Calculated properties

Calculations on the band of the symmetric Hf-N stretch of N bonded to two C and Hf (mixed with the rock of CH3 bonded to N; symmetric N-C stretch of CH3 bonded to N; one mode per cell) at the reacting site after the step Zn-O-H* + Hf(NMe2)4 → Zn-O-Hf(NMe2)3* + HNMe2 (earlier: ZnMe2 binds at O-H and loses Me as CH4, then H2O replaces the grafted group's Me with OH, releasing CH4) on alpha-cristobalite SiO$_{2}$ (101) surface carrying 4.9 × 10¹⁴ single silanols/cm² (1.6 nm² cell) with rev-vdW-DF2 (remark: the product may have lower forms) yield a mean length of the bonds involved in the stretch of 2.044 Å. Calculations on the band of the symmetric N-H stretch of NH2 bonded to Hf (3 modes per cell) at the reacting site after the step N-HfCl(NH2)2* + NH3 → N-Hf(NH2)3* + HCl (earlier: HfCl4 binds at N-H and loses Cl as HCl, then NH3 replaces the grafted group's Cl with NH2, releasing HCl (twice)) on (0001) face of beta-Si$_{3}$N$_{4}$ carrying 6.0 NH$_{2}$ sites and 6.0 NH sites per nm² (1.5 nm² cell) with r2SCAN+rVV10 (remark: the product may have lower forms) yield a mean length of the bonds involved in the stretch of 1.014 Å and a longitudinal interatomic force constant (Cartesian IFC) of the bond of 41.3 eV/Å².